Simulation summary

Calculations on Pd substituting for Co in Heusler HfCo2Sn in Fm-3m (1 in 16) with MACE-MPA-0 (machine-learned potential) yield a ΔE_sub of -0.19 eV. With r2SCAN+SOC, we obtain for hexagonal intermetallic ZrAuIn in P6₃mc an electronic density of states near the Fermi level (within about 0.2 eV) of 0.271 states/eV per atom.